Computed values

## NNbS [Pmmn, #59], start: r²SCAN
G0W0@r2SCAN results
lowest direct QP gap from one-shot GW starting from r2SCAN: 1.03 eV
difference between the direct and fundamental band gaps (G0W0 from r2SCAN): 0.00 eV

## paraelectric ISSb [Pnma, #62]
r2SCAN, of the electrons alone, at long wavelengths results
birefringence: 0.953
index of refraction (n): 3.009
experiment: ISSb (phase not stated): refractive index 3.2 (middle principal value)

## Ca2GeS4 [Pnma]
an independent-particle absorption spectrum (r2SCAN+rVV10, shifted to HSE06's gap) results
birefringence at 589 nm: 0.068
real refractive index (589 nm): 2.18
calculated absorption onset relative to the band gap: 0.28 eV

## Cs2HfF6 (cesium hafnium fluoride) [Amm2, #38]
r2SCAN results
calculated density: 5.35 g/cm3
decomposition energy (negative if stable): 81 meV atom⁻¹
cohesive energy: 5.08 eV atom⁻¹